When loss of a C atom from CCHCCHCHCC* to the Ru(10-11) surface, leaving CHCCHCHCC* + C* is calculated with harmonic transition-state theory on optB88-vdW//rev-vdW-DF2 (remark: the same calculation in rev-vdW-DF2 missed its lab check on barriers), the log10 of the rate constant of the forward reaction in s⁻¹ at 200 °C is 2.8, the log10 of the rate constant of the forward reaction in s⁻¹ at 300 °C is 4.7, the log10 of the rate constant of the forward reaction in s⁻¹ at 400 °C is 6.0 and the lg(k_rev/s⁻¹) at 300 °C, site-normalised, unit coverages is -1.1.

When the reaction MoO(Cp)* → MoO* + (Cp)* on Mo(111) is calculated with harmonic transition-state theory on optB88-vdW//rev-vdW-DF2 (remark: the same calculation in rev-vdW-DF2 missed its lab check on barriers), the log10 of the rate constant of the forward reaction in s⁻¹ at 200 °C is 7.7, the log10 of the rate constant of the forward reaction in s⁻¹ at 300 °C is 8.7, the log10 of the rate constant of the forward reaction in s⁻¹ at 400 °C is 9.4 and the lg(k_rev/s⁻¹) at 300 °C, site-normalised, unit coverages is 8.0.

We ran harmonic transition-state theory on rev-vdW-DF2 on CHCHCHC(CH)CHC* + O* -> CCHCHC(CH)CHC* + OH* on Rh (111) (remark: this method missed its lab check on barriers) and found that its log10 of the forward rate constant in site⁻¹ s⁻¹ at 200 °C and unit coverages is -0.8, its log10 of the forward rate constant in site⁻¹ s⁻¹ at 300 °C and unit coverages is 1.7, its log10 of the forward rate constant in site⁻¹ s⁻¹ at 400 °C and unit coverages is 3.4 and its lg(k_rev/s⁻¹) at 300 °C, site-normalised, unit coverages is 2.4.